Simulation summary

[PBEsol ΔSCF on r2SCAN+rVV10 geometries] uncovered (0001) face of cobalt, surface Co atom (bonded to H and 9 Co; level with the adsorbate-free surface's top heavy atom; one of 2 alike) beside reacted MeSH (split into CH3S (on Co) and H (on Co)), areal coverage of 1.19 per square nanometer (remark: its lab check passed, but had no case like this; other products may be lower; about the mean of a spin-split line): Co 2p3/2 binding energy shift relative to the substrate peak = -0.16 eV
[RPBE ΔSCF on r2SCAN+rVV10 geometries] clean CoSi₂(111) with the surface stacking sequence Si/Co/Si, surface Co atom (bonded to 7 Si, and to Al of the adsorbate; 0.6 Å below the adsorbate-free surface's top heavy atom) beside reacted AlMe2(OiPr) (split into C4H10AlO (on Co and Si) and CH3 (on Si)), areal coverage of 0.91 per square nanometer (remark: its lab check passed, but had no case like this; other products may be lower): Co 2p3/2 binding energy shift relative to the substrate peak = -0.02 eV